First-principles data

Formula & Space group & System & Method & Result \\
\hline
Ti$_{3}$Ru$_{2}$Sn$_{3}$ & #189 & neutral tin-on-ruthenium antisite, 24 atoms/cell & r²SCAN & mean outward shift of the defect site's first shell of neighbours 0.107 Å; largest shift of a host atom 0.141 Å \\
HgBiAs(11$\bar{2}$0) slab & #160 & 10.0 Å thick & r²SCAN & theoretical band gap 0.64 eV \\
Ti3TaCo8 & P-4m2 & - & PBEsol & formation energy -0.33 eV/atom \\
HfTa$_{5}$N$_{6}$ & #164 & zirconium-on-hafnium substitution, 1/4 substitution & r²SCAN & lattice constant a 2.930 Å; lattice constant c 17.67 Å; mean distance from the doped site to its 6 nearest neighbours 2.316 Å; change in volume per atom 0.173 % \\